Computed values

* Zn3Al2Te6 (C2), gap: HSE06, wavelength: 560, height: 112: MPB, on r2SCAN with the gap of HSE06 minimum waveguide pitch (two guides, λ = 560 nm) 477 nm